crystal	case	functional	remark	result
a free-standing (100) film of 6 cation layers cut from polar orthorhombic (Pca21) ZrO2	polar axis c, 1×2 cell, bare, doped with 2 Sm for Zr and 1 O vacancy per 51 Å² cell, dopants in the middle layers	r2SCAN on r2SCAN+rVV10 geometries	not checked against measurements; the doped film is only metastable; includes a rearrangement of a face	solution energy of Sm taking up bixbyite Sm2O3 and giving off monoclinic ZrO2 0.772 eV per Sm; absolute change in vacuum-level offset upon doping 0.36 eV
freestanding anatase (I41/amd) TiO2 (101) slab with 6 cation layers	bare 2×1 supercell of 39 Å² with 2 Sm substituting for Ti and 1 O vacancy, dopants in cation layer 2 from the surface	PBEsol on r2SCAN+rVV10 geometries	not checked against measurements	solution energy (taking up bixbyite Sm2O3 and giving off rutile TiO2) 0.687 eV per Sm; doping-induced change in the vacuum level difference (dopant-side surface minus opposite surface) -0.54 eV
free-standing (-111) slab of monoclinic (P21/c) HfO2 with 6 cation layers	unpassivated, 44 Å² cell containing 2 Sm_Hf and 1 oxygen vacancy, dopants in the second cation layer from the surface	LDA on r2SCAN+rVV10 geometries	not checked against measurements; includes a move of the O vacancy to the surface	solution energy of Sm taking up bixbyite Sm2O3 and giving off monoclinic HfO2 0.178 eV per Sm; doping-induced change in the vacuum level difference (dopant-side surface minus opposite surface) -0.22 eV